DFT results

monoclinic Ca<sub>2</sub>TaMoO<sub>6</sub> (#12) was studied in r²SCAN+U, where its average spin moment per Mo atom including induced moments equals 3 Bohr magnetons.

Within DFT-r2SCAN, tetragonal Hf<sub>2</sub>VPt (#123) is found to have a volume per atom of 18.1 Å3/atom.

LaCuGa2 (Cmcm) was studied in DFT-r2SCAN, where its EFG tensor eigenvalue V<sub>zz</sub> for La equals 4.35 ×10²¹ V/m², its La-site field-gradient asymmetry parameter equals 0.80, its magnitude of e²qQ/h at the La site equals 21.7 MHz, its position of the highest-frequency peak in the lanthanum NQR spectrum equals 4.32 MHz, its EFG tensor eigenvalue V<sub>zz</sub> for Cu equals -1.13 ×10²¹ V/m² and its Cu-site field-gradient asymmetry parameter equals 0.52.

Within DFT-r2SCAN, tetragonal Mg<sub>2</sub>HfTiRh<sub>4</sub> (#123) is found to have a density of states at the Fermi energy including spin-orbit interaction of 0.18 per eV per atom and a binding energy per atom relative to free atoms (SOC included) of 5.25 eV/atom.

hexagonal La<sub>3</sub>Ir<sub>2</sub>In<sub>3</sub> (#189) was studied in DFT-r2SCAN, where its density of states at the Fermi energy including spin-orbit interaction equals 0.68 per eV per atom.

Within DFT-r2SCAN, rhombohedral Sc<sub>4</sub>Ni<sub>2</sub>PdIn (#166) is found to have a volume per atom of 17.9 Å3/atom.

Within DFT-r2SCAN, orthorhombic Ca<sub>5</sub>Ag<sub>2</sub>Au<sub>2</sub> (#64) is found to have a first-neighbor distance r(Au–Au) of 2.87 Å, a first-neighbor distance r(Ca–Au) of 3.09 Å and a first-neighbor distance r(Ca–Ag) of 3.12 Å.

Within r²SCAN+U, rhombohedral CdCrF<sub>6</sub> (#148) is found to have an effective density of states at the valence band edge at 300 K of 1.1e+21 cm^-3, a valence-band separation E<sub>v1</sub> − E<sub>v2</sub> within the VBM spin channel of 0.00 eV and a separation of the valence-band edges of the two spin channels of 1.28 eV.

trigonal K<sub>3</sub>USi<sub>2</sub>O<sub>8</sub> (#164) was studied in r²SCAN+U, where its conduction-band effective mass equals 5.10 m_0.

hexagonal ZrRhSn (#190) was studied in DFT-r2SCAN, where its mean imaginary part of the interband dielectric function from 800 to 2500 nm equals 22.

Within DFT-r2SCAN, LaLu3S6 (P21/m) is found to have a first-neighbor distance r(Lu–S) of 2.60 Å and a first-neighbor distance r(La–S) of 2.93 Å.

Within DFT-r2SCAN, tetragonal FePd<sub>2</sub>Pt<sub>9</sub> (#123) is found to have a first-neighbor distance r(Fe–Pt) of 2.72 Å, a first-neighbor distance r(Pt–Pt) of 2.72 Å and a first-neighbor distance r(Pd–Pt) of 2.77 Å.

Within DFT-HSE06, monoclinic Na<sub>3</sub>Sc<sub>2</sub>PaS<sub>6</sub> (#12) is found to have a calculated VBM–CBM gap of 0.00 eV.

Within DFT-r2SCAN, orthorhombic Pd<sub>3</sub>Te<sub>2</sub> (#63) is found to have a reflectivity at 450 nm of 43 %, a reflectivity at 550 nm of 57 %, a reflectivity at 633 nm of 66 % and a reflectivity at 650 nm of 67 %.

Within r²SCAN+rVV10, La2AgGaTe5 (Cmc21) is found to have an electron effective mass along a of 0.18 m_0, a c-axis electron effective mass of 1.1 m_0 and an effective mass of electrons along the crystallographic b axis of 2.3 m_0.

Within r²SCAN+rVV10, orthorhombic Ba<sub>2</sub>BiSbSe<sub>5</sub> (#36) is found to have a density of states at the Fermi energy including spin-orbit interaction of 0.10 per eV per atom.